First-principles data

Substitutional indium (In(Si)) in diamond cubic elemental silicon (charge 0, spin 1/2, about Cs symmetry, nucleus: Si with 4 Si at 2.33 to 2.36 Å, 2.33 Å from the atom with the most spin) was studied in PBEsol on HSE06 geometries (remark: the cell is far too small for this state), where its net spin on the atom (in its Voronoi cell) equals 0.013 electrons.